Crystal, System, Functional, Remark, Result
GaP (F-43m) with Be on 3.12% of the Ga sites (7.7×10²⁰ cm⁻³), "periodic array of neutral dopants, at the undoped r2SCAN lattice, no spin-orbit coupling", LAK on r2SCAN geometries, not checked against measurements, height of the valence-band maximum (VBM) above the Fermi energy 0.204 eV; E_C − E_F 2.448 eV
"N,Cl-codoped monoclinic ZrO2 (P21/c) with N on 1.56% and Cl on 1.56% of anion sites", "stress-free, Zr32O62NCl cell", PBEsol, not checked against measurements, tr(ε_∞)/3 5.41